TiNbGeSi3 in C2, #5, -0.5% uniaxial strain along [100]
functional: GGA-PBE
remark: doubtful: it includes the strain energy of another functional's geometry
energy difference ΔE with respect to the unstrained lattice: 1.925 meV/atom